FeNiPt2 (P4/mmm, no. 123), Cu incorporated on the Fe sublattice (CuFe), 25% Cu by GGA-PBE -> unit-cell parameter a 3.866 Å, lattice parameter c 3.663 Å, average bond length at the dopant site (12 nearest neighbors) 2.698 Å, per-atom volume change ΔV/V_0 -0.485 %
(110)-oriented HfMoN2O2 surface (C2/m, no. 12), 11.2 Å film by PBE0@PBE (remark: doubtful: the cells may differ in a second way, such as a distortion that only some of them made, so their differences needn't come from the stated change) -> computed band-gap energy 3.42 eV
Sc3InN4 (C2/m), Al substituting for In, 1 in 6 by HSE -> computed maximum gap around the Fermi energy 1.826 eV, computed gap between the highest occupied and lowest unoccupied levels 1.826 eV
AlInK2Te4 (I-42m, no. 121) by GGA-PBE -> effective mass of electrons 0.31 m0